First-principles data

Formula & Space group & Case & Functional & Remark & Substitution energy E_sub [eV] \\
\hline
triclinic Lu4O12Zr3 & P-1, #2 & Hf-for-Zr substitution (site 2 of 2), 1/6 substitution & r²SCAN+rVV10 & doubtful: it includes the strain energy of another functional's geometry & -0.15 \\
monoclinic ordered Sn0.1Si0.9 & Cm, #8 & Ge-for-Si substitution (site 1 of 5), 1/27 substitution & r²SCAN+SOC & doubtful: it includes the strain energy of another functional's geometry & 0.01 \\
orthorhombic Nb2O8TiV & Imm2, #44 & N-for-O substitution (site 1 of 4), 1/24 substitution & HSE06 hybrid DFT & doubtful: it includes the strain energy of another functional's geometry & 2.93 \\
monoclinic CoTaTe2 & P21/c, #14 & P-for-Te substitution (5-fold site), 1/16 substitution & DFT-LDA & doubtful: it includes the strain energy of another functional's geometry & -0.55 \\
cubic Mo2NbW & F-43m, #216 & Zr-for-W substitution, 1/8 substitution & r2SCAN meta-GGA & - & 0.45 \\
NbSn3S7Se & P3m1 & Bi substituting for Sn (site 3 of 3), 1 in 9 & rVV10 & - & 1.10 \\
monoclinic indium orthoniobate & - & Ga-for-In substitution, 1/4 substitution & PET-OMat-S+D3(BJ) (machine-learned potential) & - & -0.14 \\
tetragonal AuCa2Cu & P4/mmm, #123 & Zn-for-Cu substitution, 1/8 substitution & SevenNet-l3i5 (machine-learned potential) & - & -0.38 \\